Computed values

| Formula | Space group | Case | Functional | Remark | Substitution energy [eV] |
|---|---|---|---|---|---|
| Cs5CuO2Te | P4/mmm | Cd substituting for Cu, 1 in 4 | r2SCAN | - | 1.24 |
| AlIn3Sc2N6 | Pmm2 | C-for-N substitution (site 4 of 6), 1 in 12 | LDA | doubtful: it includes the strain energy of another functional's geometry | 4.11 |